* cubic ZnS(110) covered by trigonal Ni₂In₃(0001): r2SCAN+rVV10 (remark: this method failed a lab check: work of separation) work of interfacial separation 0.774 J/m²
* B1 LiF(100) covered by hexagonal Ru(101̄0): r2SCAN+rVV10 (remark: this method failed a lab check: work of separation) work of interfacial separation 0.692 J/m²
* orthorhombic GeAsSe(001) covered by cubic CaO(100): r2SCAN+rVV10 work of interfacial separation 0.346 J/m², minimum distance across the interface d_min 2.99 angstrom, potential step due to the interface dipole -0.475 eV
* cubic GaP(110) covered by hexagonal TiB₂(0001): r2SCAN+rVV10 (remark: this method failed a lab check: work of separation) work of interfacial separation 3.57 J/m²
* B1 MgO(100) covered by hexagonal YSi₂(101̄0): r2SCAN+rVV10 (remark: this method failed a lab check: work of separation) work of interfacial separation 0.473 J/m²
* rock-salt NbN(100) covered by body-centered cubic W(100): r2SCAN+rVV10 work of interfacial separation 6.63 J/m², minimum distance across the interface d_min 2.11 angstrom, work function of W minus that of NbN 0.943 eV
* hexagonal MoSe₂(0001) covered by cubic GaAs(110): r2SCAN+rVV10 work of interfacial separation 0.260 J/m², minimum distance across the interface d_min 3.51 angstrom, potential step due to the interface dipole -0.0403 eV
* β-SiB₃(010) covered by rhombohedral SrCN₂(112̄0): r2SCAN+rVV10 work of interfacial separation 1.01 J/m², minimum distance across the interface d_min 1.83 angstrom, potential step due to the interface dipole -2.19 eV
* TiN(001)–CaWO₄(112) (scheelite type) interface: r2SCAN+rVV10 (remark: this method failed a lab check: a work of adhesion's change between two substrates) work of separation (WoS) 0.640 J/m², W_adh (upper limit 2 × metal surface energy) 0.638 J/m², contact angle 130 deg
* Pm-3m RuAl(110) on I-42d CdGeAs2(101): r2SCAN+rVV10 (remark: this method failed a lab check: work of separation) work of interfacial separation 2.48 J/m²
* cubic Cu₃TaS₄(110) covered by B1 KF(100), lattice match 2: r2SCAN+rVV10 work of interfacial separation 0.469 J/m², minimum distance across the interface d_min 1.93 angstrom, potential step due to the interface dipole -2.03 eV
* orthorhombic Mo₂C(111) covered by body-centered cubic W(110): r2SCAN+rVV10 work of interfacial separation 4.98 J/m², minimum distance across the interface d_min 2.18 angstrom, work function of W minus that of Mo₂C 0.811 eV
* TiSi₂(010) [Fddd] covered by orthorhombic PdSi(101): r2SCAN+rVV10 work of interfacial separation 2.55 J/m², minimum distance across the interface d_min 2.33 angstrom, work function of PdSi minus that of TiSi₂ 0.525 eV
* Fm-3m RbF(100) on Fm-3m CaS(100): r2SCAN+rVV10 work of interfacial separation 0.644 J/m², minimum distance across the interface d_min 2.56 angstrom, potential step due to the interface dipole -2.70 eV
* cubic HfC(100) covered by cubic HfN(100): r2SCAN+rVV10 work of interfacial separation 4.56 J/m², minimum distance across the interface d_min 2.22 angstrom, work function of HfN minus that of HfC -1.90 eV
* trigonal SrMg₂Bi₂(0001) covered by hexagonal AlN(112̄0), lattice match 2: r2SCAN+rVV10 work of interfacial separation 1.00 J/m², minimum distance across the interface d_min 2.05 angstrom, potential step due to the interface dipole 0.266 eV
* orthorhombic PdS₂(001) covered by tetragonal BiOI(001): r2SCAN+rVV10 work of interfacial separation 0.344 J/m², minimum distance across the interface d_min 3.67 angstrom, potential step due to the interface dipole -0.170 eV
* NaCl-type KI(110) covered by B1 LiH(100): r2SCAN+rVV10 work of interfacial separation 0.225 J/m², minimum distance across the interface d_min 2.89 angstrom, potential step due to the interface dipole 0.142 eV
* Fm-3m Pd(111) on P42/mnm MgSb2O6(100), fit 2: r2SCAN+rVV10 (remark: this method failed a lab check: work of separation) work of interfacial separation 1.38 J/m²
* orthorhombic SrHfO₃(010) covered by hexagonal Cd(101̄0): r2SCAN+rVV10 (remark: this method failed a lab check: work of separation) work of interfacial separation 0.863 J/m²
* hexagonal WB₂(0001) covered by hexagonal Zn(0001): r2SCAN+rVV10 work of interfacial separation 3.24 J/m², minimum distance across the interface d_min 2.59 angstrom, work function of Zn minus that of WB₂ -0.694 eV
* tetragonal ZnSiAs₂(110) covered by CsCl-type HoRh(110): r2SCAN+rVV10 (remark: this method failed a lab check: work of separation) work of interfacial separation 2.10 J/m²
* P42/mnm ZnF2(100) on P-4m2 AlInP2(112) [zincblende (110)]: r2SCAN+rVV10 work of interfacial separation 1.39 J/m², minimum distance across the interface d_min 1.81 angstrom, potential step due to the interface dipole -0.402 eV
* rhombohedral PdCoO₂(0001) covered by hexagonal Ti(0001), lattice match 3: r2SCAN+rVV10 work of interfacial separation 7.39 J/m², minimum distance across the interface d_min 2.13 angstrom, work function of Ti minus that of PdCoO₂ -3.00 eV